Computed values

- CuAl [C2/m], Co on Al's site, the 4i Al site whose nearest neighbor is Cu at 2.50 Å, cell with β = 125°: DFT-PBEsol (remark: not checked against measurements) formation energy relative to the most stable Co site in the extreme Cu-rich limit, where a native defect has zero formation energy 2.16 eV, formation energy relative to the most stable Co site in the extreme Al-rich limit, where a native defect has zero formation energy 3.09 eV, E_f − E_f,min for Co sites at mid-range chemical potentials 2.62 eV
- reaction RuO(cymene)* → RuO* + cymene* on Ru(10-15), cymene: p-cymene: RPBE//rev-vdW-DF2 (remark: this method puts whole depositions too far uphill; a bond is so stretched that an adsorbate may be little more than its pieces) surface reaction energy ΔE, each adsorbate in its own cell -0.44 eV
- formation of cyclo[CH2CH2CH2CHCHCH]* and H* from cyclo[CH2CH2CH2CH2CHCH]* on the Ir(111) facet: harmonic transition-state theory on RPBE//rev-vdW-DF2 (remark: the reactant is unbound in this method, so this means little) log10 of the forward rate constant in s⁻¹ at 200 °C 8.6, log10 of the forward rate constant in s⁻¹ at 300 °C 9.4, log10 of the forward rate constant in s⁻¹ at 400 °C 10.0
- rhombohedral BaTiO3 [R3m], interstitial Al: DFT (r2SCAN) (remark: a lower state may be missing) unpaired-spin count for q = +3 0.0, unpaired-spin count for q = +2 1
- amorphous HfO2 film on amorphous In2O3, mean line of the regular In atoms inside the amorphous In2O3 in a stack: PBEsol on HSE06 geometries (remark: one small model of the interface) standard deviation of the initial-state In 3d core-level shift across atoms 0.19 eV
- HCl adsorbed on fluorinated bixbyite In2O3(111) with 10.1 F per nm², coverage 0.56 per nm², intact: r2SCAN+rVV10 (remark: one of several forms of this termination; at best metastable, as a reacted form is lower in r2SCAN+rVV10) net charge of the adsorbed species by Bader partitioning 0.04 e, vacuum-level change caused by the adsorbate -0.10 eV
- the gas-phase dissociative ionization e⁻ + CoOF2 → CoF2⁺ + O + 2 e⁻: CCSD(T)//ωB97X-D3(BJ) (remark: not checked against measurements; some of this molecule's thresholds have a large triples correction) thermochemical threshold at 0 K 13.20 eV
- V + In system (two neutral atoms in free space), lowest electronic state found, head-on collision, by centre-of-mass energy: scalar-relativistic PBE0 (remark: not checked against measurements) internuclear separation at closest approach for E = 1000 eV 0.606 Å, internuclear separation at closest approach for E = 3000 eV 0.4223 Å
- amorphous Si3N4 with surface densities of 4.3 NH2 and 4.3 NH per nm², reaction N-H* + APTES → N-Si(OEt)2(C3H8N)* + EtOH (APTES = (3-aminopropyl)triethoxysilane), 1.16 nm² cell, gas at 10 Pa: transition-state theory on HSE06-D3(BJ)//r2SCAN+rVV10 (remark: r2SCAN+rVV10 missed its lab check on sticking probabilities; a higher saddle may lie on the way; crowded by its periodic images; its edge-sharing tetrahedra may be unusually reactive; one patch of a glass that a learned potential made; the slab has a lower form; with estimated vibrations) base-10 logarithm of the per-site net rate in s⁻¹ at 150 °C, assuming no competing reactions -4.8, base-10 logarithm of the per-site net rate in s⁻¹ at 250 °C, assuming no competing reactions -4.6, base-10 logarithm of the per-site net rate in s⁻¹ at 350 °C, assuming no competing reactions -4.6, base-10 logarithm of the per-site net rate in s⁻¹ at 450 °C, assuming no competing reactions -4.6
- dissociation step *CCC → *C2 + *C on the Al-terminated (100) facet of RuAl: r2SCAN+rVV10//rev-vdW-DF2 (remark: the same calculation in rev-vdW-DF2 missed its lab check) transition-state energy relative to the adsorbed reactant 1.28 eV
- gaseous Si(allyl)F3⁺, doublet, cation of: (allyl)trifluorosilane: ωB97X-D3(BJ) largest F-Si-allyl angle 132 degrees
- amorphous oxide with a metal composition of In:Ga:Zn = 10:1:1, O atom (bonded to 3 In and 1 Zn; 2.77 Å from the defect) at an O vacancy holding one H (charge -1; as H on metal; the missing O was bonded to 4 In; nearest metals In at 1.7 Å, In at 1.9 Å, In at 2.2 Å, In at 3.1 Å and In at 3.7 Å): DFT (r2SCAN) (remark: not checked against measurements; a learned potential made the glass; it may ionize in a larger cell; metals trap two of the electrons, and in HSE06 such forms are almost never as stable as charge +1; without the cell's charged background, about 0.2 eV higher per unit of positive charge; with the core hole its sign may differ) initial-state ΔBE(O 1s) vs. the O mean in the defect-free film 0.39 eV, initial-state oxygen 1s core-electron binding energy minus that of the same atom without the defect -0.10 eV
- gas-phase dissociative electron attachment e⁻ + TaO(OMe) → Ta(OMe)⁻ + O: PBE0-D3(BJ)//ωB97X-D3(BJ) (remark: not checked against measurements) thermochemical threshold at 0 K 7.65 eV
- a-InGaZnO4 at a low density of 5.24 g/cm³, In atom (neighbours O at 2.08, 2.08, 2.15, 2.21 and 2.31 Å; nearest metal In at 3.00 Å), defect-free, quenched sample 6: DFT (r2SCAN) (remark: not checked against measurements; a learned potential made the glass) initial-state ΔBE(In 1s) vs. the In mean in the defect-free film 0.13 eV
- substrate-free ZrO2 film 8 cation layers thick, cut parallel to the (100) plane of the tetragonal P42/nmc crystal, indexed on a 3.6 × 3.6 × 5.2 Å cell, with 1 HCl taken up on each face per 37 Å² cell: r2SCAN+rVV10 (remark: not checked against measurements; sensitive to the arrangement of H; the k-mesh can miss a band edge) average bulk-based EA of the two surfaces 3.60 eV
- zinc blende SiC, Cd atom occupying a C lattice site (Cd(C)), charge +4, no free-carrier scattering, 1e20 defects/cm³: r2SCAN + T-matrix and Boltzmann transport (remark: this method missed its lab check on dopants that give free carriers) mean phonon-defect scattering rate at 2 THz (mass perturbation only) 1.1 ns⁻¹, mean phonon-defect scattering rate at 3 THz (mass perturbation only) 8.6 ns⁻¹, mean phonon-defect scattering rate at 4 THz (mass perturbation only) 62 ns⁻¹, mean phonon-defect scattering rate at 6 THz (mass perturbation only) 330 ns⁻¹, mean phonon-defect scattering rate at 8 THz (mass perturbation only) 86 ns⁻¹, mean phonon-defect scattering rate at 12 THz (mass perturbation only) 72 ns⁻¹